Computed values

When cubic P1 Ta1 in Fm-3m, No. 225 is calculated with LDA, the E_f is -0.51 eV atom⁻¹.
We ran HSE06 on UGeO4 in I41/amd (remark: doubtful: it includes the strain energy of another functional's geometry) and found that its E_f is -2.76 eV atom⁻¹.
We ran r2SCAN on LaLu5IrSe2 in Amm2 and found that its E_f is -0.94 eV atom⁻¹.
We ran optB86b-vdW on Au2Ag2Sn in C2/c (remark: doubtful: it includes the strain energy of another functional's geometry) and found that its E_f is -0.09 eV atom⁻¹.
When AuCu2Al in F-43m is calculated with PBEsol, the E_f is -0.24 eV atom⁻¹.
When monoclinic Ag2 Al5 in C2/m, No. 12 is calculated with PET-OMat-S (machine-learned potential), the E_f is -0.03 eV atom⁻¹.
We ran SevenNet-l3i5 (machine-learned potential) on monoclinic Ca1 Ga2 O6 Si1 in Cc, No. 9 and found that its E_f is -2.39 eV atom⁻¹.
We ran r2SCAN on tetragonal Ca4 O10 Ti3 in I4/mmm, No. 139 and found that its E_f is -3.41 eV atom⁻¹. Measurements on Ca4 O10 Ti3 (Pbca) find a formation enthalpy of -5664.7 kJ/mol (298 K).